Calculated properties

PET-MAD-S 1.6 (machine-learned potential) predicts that TlPbGaH6 [P3m1] has a heat of formation of 0.3 eV per atom. vdW-DF-cx predicts that CsVSe₂ [C2/c] (remark: doubtful: it includes the strain energy of another functional's geometry) has a heat of formation of -0.9 eV per atom. LDA gives HfTi₂Ir₉ [P3̄m1] a heat of formation of -0.7 eV per atom. rev-vdW-DF2 gives CaCuAg [Imma] (remark: doubtful: it includes the strain energy of another functional's geometry) a heat of formation of -0.2 eV per atom.